DFT results

Crystal; Symmetry; Case; Theory; Remark; Result
tetragonal Ca3Mg4Sc; P4/mmm, no. 123; Na_Ca defect (next to 5 Ca, 8 Mg and 1 Sc), site fraction 1/12; r²SCAN; -; electronic density of states near the Fermi level (within about 0.4 eV) 0.813 states/eV per atom
(11-20)-oriented trigonal RaGaAs surface; P3m1, no. 156; 10.9 Å thick layer; HISS; -; electron affinity (EA) 2.8 eV
ThN; -; thin (001)-oriented layer, ~13 Å thick, outermost Th replaced by Sc; HISS; -; work function 2.2 eV
Ti2F3I3; Amm2; -; r2SCAN+D3(BJ); doubtful; hole effective mass (harmonic mean over directions) 1.930 m_0
(010)-oriented monoclinic Ba2BiSbO6 surface; -; 6.0 Å thick layer; HISS; -; computed smallest valence-to-conduction band gap at the same k-point 4.381 eV
monoclinic Ge4Bi3SbS4Te6; Cm, no. 8; -; r2SCAN+rVV10; -; computed bandgap 0.6 eV
SrIrSi; P4/nmm; neutral H interstitial, 24-atom cell; r²SCAN; -; maximum atomic displacement in the host lattice 0.117 angstrom
monoclinic ordered SnS1.5Se0.5; Cm, no. 8; As_S defect (site 3 of 3), x_As = 8.33%; DFT-LDA; -; "total spin magnetic moment of the cell 0.999 μ_B; highest spin moment of any atom 0.407 μ_B"
tetragonal ScHf2NbO8; I-4, no. 82; Va_Hf^{0} defect (4-fold site), 24-atom supercell, referenced to the pure elements; GGA-PBEsol; -; E_form 16.4 eV
rhombohedral Ti7C2N5; R-3m, no. 166; P_N defect (site 3 of 3), x_P = 5%; r²SCAN; -; electronic density of states near the Fermi level (within about 0.4 eV) 0.366 states/eV per atom
monoclinic Ta10Nb; C2/m, no. 12; -; GGA-PBEsol; -; elastic-constant Debye temperature T_D 268.3 K
WB; C2/c; Pt substituting for W, 1 in 14; SOGGA; -; electronic density of states near the Fermi level (within about 0.4 eV) 0.379 states/eV per atom
RbLiMoO4; Cc; Cd substituting for Li, 1 in 4; r²SCAN; -; energy of substitution 4.1 eV
(110)-oriented Heusler ZrCo2Al surface; -; 8.5 Å thick layer; HSE12s; doubtful; work function 3.9 eV
orthorhombic HC2N3; Cmc21, no. 36; Va_H^{0} defect, cell size N_atoms = 48; r2SCAN+D3(BJ)-ATM; -; "total spin magnetic moment of the cell 1 μ_B; highest spin moment of any atom 0.489 μ_B"
orthorhombic Pb3ZnSSe3; Amm2, no. 38; -; GGA-PBEsol; -; formation energy per atom -0.5 eV/atom
2H-TaS2; P63/mmc; Zr substituting for Ta, 1 in 8; r2SCAN+rVV10; doubtful: it includes the strain energy of another functional's geometry; energy of substitution -0.9 eV
Mn3Sb; -; (111) film, about 9 Å thick, with Rh for the outermost Mn; GGA-PBEsol; -; net magnetic moment μ 0.9 μ_B/atom
monoclinic ordered In0.625Ga0.375Se; Pm, no. 6; I_Se defect (site 8 of 8), site fraction 1/16; HSE06+D3(BJ); -; "computed maximum bandgap in the neighbourhood of the Fermi energy 1.043 eV; computed gap between the highest occupied and lowest unoccupied levels 0.000 eV"
(100)-oriented tetragonal AgCd2GaO4 surface; I-42m, no. 121; 10.2 Å thick layer; r2SCAN+D3(BJ); -; computed bandgap 0.6 eV
trigonal In2NP; P3m1, no. 156; S_N defect (site 1 of 3), site fraction 1/9; DFT-LDA; doubtful: it includes the strain energy of another functional's geometry; energy of substitution -1.4 eV
rhombohedral La8Ir3PdAu4; R-3m, no. 166; Va_Ir^{0} defect, 32-atom supercell, referenced to the pure elements; GGA-PBEsol; -; E_form 1.4 eV
orthorhombic La2ScRh4Ge3; C222, no. 21; -; r2SCAN+SOC; -; electronic density of states near the Fermi level (within about 0.4 eV) 0.572 states/eV per atom
monoclinic ordered Si0.5Ge0.5S2; P21, no. 4; -; r²SCAN; doubtful: it includes the strain energy of another functional's geometry; SiS2–GeS2 mixing energy (P21/c endmembers as reference) -0.003 meV atom⁻¹
PdAuNiSn2; P3m1; (11-20) surface, 8.7 Å film; HISS; -; computed bandgap 0.0 eV
cubic TaFe4Cd; F-43m, no. 216; -; r²SCAN; -; net magnetic moment μ 1.2 μ_B/atom
(100)-oriented tetragonal YNiSiN surface; P4/nmm, no. 129; 9.0 Å thick layer; r²SCAN; -; "mean nearest-neighbour distance 2.003 angstrom; extent of the slab's atomic coordinates along the surface normal 7.591 angstrom; closest atom–atom distance 1.730 angstrom"
Fe6SnSi; P4/mmm; Sb substituting for Sn, 1 in 4; PBEsol+DMFT; -; "largest local d moment surviving at long times in the paramagnet 2.394 μ_B; largest equal-time local magnetic moment of any d shell 2.630 μ_B"
Hf2TiTe6; -; Ti_Te^{0} defect (next to 3 Hf) in a sheet, cell size N_atoms = 27; HSE; -; electronic density of states near the Fermi level (within about 0.4 eV) 0.404 states/eV per atom
monoclinic HfV2O6; C2/m, no. 12; -; HISS; -; "hole effective mass (harmonic mean over directions) 3.013 m_0; highest spin moment of any atom 0.794 μ_B"
tetragonal Rh4PtGa5; P4/mmm, no. 123; Va_Pt^{0} defect, 40-atom supercell, referenced to the pure elements; SevenNet-l3i5 (machine-learned potential); -; E_form 0.8 eV
trigonal PbBiSbO6; P312, no. 149; -; AM05; -; formation energy per atom -1.1 eV/atom